According to r2SCAN+rVV10, a 6-atom Ag cluster on bare MgO(100) (lowest heaped or upright form) has a closest Ag···Ag contact within the cluster of 2.64 Å, a shortest adsorbate–O(surface) distance of 2.45 Å, a sum of the Bader charges of the cluster atoms of -0.32 e, a cluster net spin magnetic moment from Hirshfeld analysis of 0.0 μ_B and a binding energy of the cluster to the surface, relative to the free cluster in the same frozen geometry (positive if bound) of 2.46 eV.

At the harmonic transition-state theory on RPBE//rev-vdW-DF2 level, the dissociation of adsorbed SiH₃I into adsorbed SiH₂I and H on the Si/Ti-terminated Ti₅Si₃(0001) surface (remark: its magnetic state may differ from rev-vdW-DF2's; the program warned about an electronic state; an adsorbate has partly split; the barrier may be too low, as DFT didn't follow the whole path; it probably has a faster way to split) shows a log10 of the forward rate constant in s⁻¹ at 200 °C of 9.5, a log10 of the forward rate constant in s⁻¹ at 300 °C of 10.2 and a log10 of the forward rate constant in s⁻¹ at 400 °C of 10.7.

At the rev-vdW-DF2//r2SCAN+rVV10 level, the reaction F(g) → F(surface) on Al(111) surface carrying 10.9 adsorbed fluorine atoms per nm², with no termination before adsorption (surface area of 0.83 nm² per cell) (remark: r2SCAN+rVV10 missed its lab check; a rebuilt layer, which a real surface needn't reach) shows a mean energy of reaction for building up this coverage from zero of -5.61 eV.

According to r2SCAN+rVV10, an As atom (bonded to 4 W of the surface) of reacted AsH3 (split into As (on W) and 3 × H (on W)) on clean W(110) (at a coverage of 0.88/nm²) (remark: other products may be lower) has a shortest As–W_surf bond distance of 2.50 Å, a d_max(As–W_surf) of 2.90 Å and a height h above the top non-H atom of the adsorbate-free slab of 1.9 Å.

At the PBE0-D3(BJ) level, the gas-phase reaction MoCl4 + H2 → MoHCl3 + HCl shows a magnitude of the imaginary frequency at the transition state of 458 1/cm, a breaking H-H bond length in the transition state of 0.992 Å, a breaking Mo-Cl bond length in the transition state of 2.541 Å, a transition-state Cl-H bond length (bond being formed) of 1.618 Å and a transition-state Mo-H bond length (bond being formed) of 1.789 Å.

According to dielectric-dependent range-separated hybrid r2SCAN, a lone Se adatom on free-standing Cairo-pentagonal monolayer PdSe₂ (remark: a charge is only barely stable) has a stable charge state at midgap Fermi level of 0.00 e, a highest thermodynamically stable charge state of 1 e and a q_min (stable charge states) of -1 e.

According to PBE0-D3(BJ)//ωB97X-D3(BJ), the gas-phase dissociative electron attachment e⁻ + YH(NHMe)2 → Y(NHMe)2 + H⁻ (remark: not checked against measurements) has a 0 K thermochemical limit for the reaction of 2.30 eV.

At the PBEsol (partly with r2SCAN force constants) + T-matrix and Boltzmann transport level, N on O's site in monoclinic HfO2 [P21/c] (threefold O site, charge -1, no free-carrier scattering, 1e20 defects/cm³) (remark: the same calculation in r2SCAN missed its lab check on dopants that give free carriers; the defect's scattering is probably a little low; the host's anharmonic force constants fit less well than usual) shows an average phonon-defect scattering rate at 1.5 THz of 0.23 ns⁻¹, an average phonon-defect scattering rate at 2 THz of 0.92 ns⁻¹, an average phonon-defect scattering rate at 3 THz of 10 ns⁻¹, an average phonon-defect scattering rate at 4 THz of 15 ns⁻¹, an average phonon-defect scattering rate at 6 THz of 13 ns⁻¹ and an average phonon-defect scattering rate at 8 THz of 29 ns⁻¹.

According to RPBE on r2SCAN geometries, Cu diffusing by the vacancy mechanism in B2 Ta1 [P6/mmm, hexagonal] (substituting for Ta, as a complex with a vacant Ta site) (remark: not checked against measurements) has a solute–vacancy binding energy (positive = attractive) of 0.13 eV.

According to r2SCAN+rVV10, the etch step H2O2(g) → H2O (near the surface, with no covalent bond to it) + O (on its neighbour Si and the site's own Si), with the surface's Si-Si (the named bond) parted (the first reaction of H2O2 near the Si-Si back bond of (*Si)2Si(OH)2; once the site has reacted with 1 H2O) on Si(111), with one H on each top Si atom (1.15 nm² cell) has a zero-point energy contribution to the activation energy from the adsorbed state of -0.05 eV, a ZPE(TS) − ZPE(separated reactants) of 0.03 eV, a ZPE correction to the adsorption energy before reaction of 0.07 eV and a ZPVE correction to ΔE_rxn (product relative to separated reactants) of 0.07 eV.

According to rev-vdW-DF2//r2SCAN+rVV10, the reaction O-Ru(EtCp)* + H2O + H2O → O-Ru(OH)* + EtCpH + H2O (co-reactant's ligand exchange; following O-H* + Ru(EtCp)(dmpd) → O-Ru(EtCp)* + Hdmpd; the grafted Ru is bonded to one O and one OH of the surface; dmpd = 2,4-dimethylpentadienyl) on hydroxylated α-cristobalite SiO₂(101) with 4.9 single silanols per nm² (A = 1.63 nm² per surface cell) (remark: not checked against measurements; other bonds change too) has a reaction energy with both reactants and products at infinite separation of 2.85 eV.

According to HSE, an O vacancy defect in hexagonal La₂O₃ [P-3m1, trigonal] (O site with 4 La ligands, mean bond length 2.39 Å, net spin moment 0 μB when the charge is +2 and 1 μB when it is +1, metastable geometry at charge +1) (remark: from an extrapolated curve; such barriers missed their lab check, and real ones can be far lower) has a ΔEb for electron capture, q = +2 (classical, from potential energy curves along the configuration coordinate) of 0.02 eV.

According to HSE06 on r2SCAN+rVV10 geometries, a Pca2_1 ZrO₂ (001) slab in vacuum (6 cation layers) (polar axis c, with 2 × (O added as a peroxide) on each face per 27 Å² cell, faces named by its polarization as cut) (remark: not checked against measurements; the film left that phase as it relaxed, and what it became depends on the search) has a slab energy in excess of the bulk crystal and free O₂ at 0 K, divided by the total area of both surfaces of 1.775 J/m², a formation energy relative to monoclinic P21/c bulk and gas-phase O₂ at 0 K of 555.5 meV per cation and an E_vac(P+ face) − E_vac(P− face) of 0.00 eV.

According to ωB97M-V/SMD//B3LYP-D4 with 12 explicit outer waters, aqueous [Bi(NH3)4(H2O)4]³⁺ (dodecahedral, singlet) has a total intrinsic atomic orbital (IAO) charge on the outer waters of 0.43 e.

At the harmonic transition-state theory on rev-vdW-DF2 level, cyclo[C(CHCH₂)CHCHCHCH]_ad + O_ad → cyclo[C(CHCH)CHCHCHCH]_ad + OH_ad on the (111) surface of Rh (remark: this method missed its lab check on barriers) shows a log10 of the forward rate coefficient in s⁻¹ per surface site at 200 °C, for unit coverages of the reactants of -0.8, a log10 of the forward rate coefficient in s⁻¹ per surface site at 300 °C, for unit coverages of the reactants of 1.7, a log10 of the forward rate coefficient in s⁻¹ per surface site at 400 °C, for unit coverages of the reactants of 3.4 and a log10(k_rev/s⁻¹) at 300 °C, per site at unit coverages of 3.4.

At the rev-vdW-DF2//r2SCAN+rVV10 level, SiF₄ adsorbed on amorphous Si₃N₄ (NH₂: 4.3 nm⁻², NH: 4.3 nm⁻²) (molecular adsorbate, areal density 0.86 nm⁻²) (remark: not checked against measurements; one small patch, and a learned potential made the glass; the surface is metastable, as it has a lower form; at best metastable, as a reacted form is lower in r2SCAN+rVV10) shows an adsorption energy (negative if bound) of -0.81 eV.

At the r²SCAN level, interstitial H near the Si(001)/Al₂O₃ interface (7.9 Å into the Si from interface 2, the lower (001) face of Si against Al2O3, bonded to 2 Si at charge +1, bonded to 1 Si at charge -1, Fermi level at the VBM of Si, against H2 molecules) (remark: one site in one model; not checked against measurements) shows an E_f (q = +1) of 1.07 eV, an E_f (q = 0) of 1.59 eV and an E_f (q = -1) of 2.15 eV.

According to HSE, Li on the Ga site adjacent to an O vacancy defect in monoclinic Ga₂O₃ (lowest formation energy configuration for each q) (remark: the supercell may bias an open shell's anisotropy; not checked against measurements) has a lowest eigenvalue of the elastic dipole tensor in charge state +1, with the Fermi level at the VBM (positive for lattice expansion) of 1.8 eV, an elastic dipole tensor, middle principal component, q = +1, EF at VBM, positive if the defect expands the lattice of 3.1 eV and a highest principal component of the elastic dipole tensor, P_max (charge state +1, Fermi level at the valence band maximum, positive for expansion of the host) of 6.6 eV.

According to DFT-LDA, wurtzite GaN with Mg on 12.5% of the cation sites and compensating vacancies on 4.17% of the N sites (stress-free, one quasi-random Ga42Mg6N46 cell) (remark: not checked against measurements; the gap is narrow, which makes responses unsure) has a stiffened longitudinal acoustic velocity along c of 7.69 km s⁻¹.

According to r²SCAN, Ta on the Ge site in zinc-blende Ge₀.₅Si₀.₅ (ordered approximant, q = -1 defect with 2 unpaired e⁻) has a distance of the tantalum atom from its nominal lattice position of 0.00 Å.

At the harmonic transition-state theory on r2SCAN+rVV10//rev-vdW-DF2 level, breakdown of CH₂CH already adsorbed on iridium (211) into CH₂* and CH* (remark: the same calculation in rev-vdW-DF2 missed its lab check on barriers) shows a log10 of the forward rate constant in s⁻¹ at 200 °C of 0.8, a log10 of the forward rate constant in s⁻¹ at 300 °C of 2.9, a log10 of the forward rate constant in s⁻¹ at 400 °C of 4.4 and a log10(k_rev/s⁻¹) at 300 °C, per site at unit coverages of -0.2.

At the optB88-vdW//rev-vdW-DF2 level, an adlayer of atomic N on Si-terminated CoSi2(111) (1.12 nm² cell) (remark: not checked against measurements; the surface itself rearranges; at best metastable in rev-vdW-DF2; lies above a mixture of thinner and denser layers in rev-vdW-DF2) shows an E_form per adsorbate (mean, 5.4 nm⁻², N₂(g) reference) of -0.05 eV.

According to PBE0-D3(BJ)//ωB97X-D3(BJ), gaseous Mo(NtBu) (name: (tert-butylimido)molybdenum) (remark: the singlet is spin-contaminated, so the true gap is probably about twice this; a ground state's spin is unsure) has an E(singlet) − E(triplet) of 0.31 eV.

At the transition-state theory on ωB97M(2)//PBE0-D3(BJ) level, the gas-phase reaction WO2F2 + H2 → WO2HF + HF (remark: not checked against measurements) shows a log10 of the effective first-order rate constant in s⁻¹ for 100 Pa of coreactant at 200 °C of -11.0, a log10 of the effective first-order rate constant in s⁻¹ for 100 Pa of coreactant at 300 °C of -8.4 and a log10 of the effective first-order rate constant in s⁻¹ for 100 Pa of coreactant at 400 °C of -6.6.